Simulation summary

Y3Pd4Zn4 (Immm)
functional: DFT-r2SCAN
real relative permittivity (n² − k²) at 633 nm: -11
imaginary part of the dielectric constant at a wavelength of 633 nm: 15

hexagonal HfTiCSe (P$\bar{6}$m2, No. 187)
functional: DFT-r2SCAN
real relative permittivity (n² − k²) at 633 nm: 0.14
imaginary part of the dielectric constant at a wavelength of 633 nm: 10